{"compound": "ordered Ga₀.₆Al₀.₄As", "space_group": "I4̄m2", "system": "+3% uniaxial strain along [100]", "method": "TPSS", "mean electron effective mass [m_e]": 0.06}